Calculated properties

With HSE06 on r²SCAN geometries, we obtain for an In atom (bonded to 6 O; 2.08 Å from the defect) at an O vacancy holding one H (charge +1; as H on metal; the missing O was bonded to 1 In, 1 Ga and 2 Zn; nearest metals Ga at 1.9 Å, Zn at 2.0 Å, In at 2.1 Å, Zn at 2.6 Å and Ga at 3.5 Å) in amorphous InGaZnO4 generated with a cooling rate of 270 K/ps (remark: such values missed their lab check, which had only other elements; a learned potential made the glass) a C_Q(¹¹⁵In) of 285 MHz.